Calculated properties

When the band of the bend of OH bonded to Hf and Si (one mode per cell) at the reacting site after the step Ge-O-H* + Hf(NMe2)4 → Ge-O-Hf(NMe2)3* + HNMe2 (earlier: GeCl4 binds at O-H and loses Cl as HCl, then H2O replaces the grafted group's Cl with OH, releasing HCl (three times)) on α-cristobalite SiO2(101) with 4.9 single silanols per nm² (1.6 nm² cell) is calculated with rev-vdW-DF2 (remark: such values missed their lab check in r2SCAN+rVV10; the product may have lower forms), the harmonic vibrational wavenumber ν̃ is 991 cm-1. We ran HSE06 at r2SCAN's lattice on the boron–beryllium complex (B(Ga)–Be(i)) in GaN (charge 0, C1 but nearly Cs symmetry, local vibrational mode: the 3rd highest of 13) and found that its ω_harm is 940 cm-1. We ran RPBE at r2SCAN's lattice on the silicon–strontium complex (Si(Hf)–Sr(Hf)) in orthorhombic HfO2 (Pca21) (charge -2, C1 symmetry, local vibrational mode: the highest of 3) (remark: its lab check passed, but had no case like this) and found that its ω_harm is 851 cm-1. When Si on Al's site next to interstitial O in alpha-Al2O3 (R-3c) (charge -1, C1 symmetry, local vibrational mode: the highest of 2) is calculated with PBEsol at r2SCAN's lattice (remark: its lab check passed, but had no case like this), the harmonic vibrational frequency (80-site supercell, single k-point) is 965 cm-1. We ran r2SCAN+rVV10 on the band of the antisymmetric C-H stretch of CH3 bonded to C (2 modes per cell) at the reacting site after the step N-H* + Ru(EtCp)(dmpd) → N-Ru(EtCp)* + Hdmpd (dmpd = 2,4-dimethylpentadienyl) on β-Si3N4(0001) with 6.0 NH2 and 6.0 NH per nm² (1.5 nm² cell) (remark: such values missed their lab check in r2SCAN+rVV10; the product may have lower forms) and found that its harmonic band position averaged over modes with intensities as weights is 3086 cm-1, its anharmonicity-corrected wavenumber (Morse model) is 2958 cm-1 and its harmonic vibrational frequency upon H-to-D isotopic substitution is 2285 cm-1. When the band of the rock of NH2 bonded to Hf and Si (mixed with the twist of NH2 bonded to Hf and Si; one mode per cell) at the reacting site after the step N-H* + Hf(NEtMe)4 → N-Hf(NEtMe)3* + HNEtMe on Si(100)-(2×1) with 0.5 ML NH2 and 0.5 ML H (one of each on every dimer, NH2 all on one side of the row) (1.2 nm² cell) is calculated with DFT-PBEsol (remark: the product may have lower forms), the harmonic vibrational wavenumber ν̃ is 469 cm-1.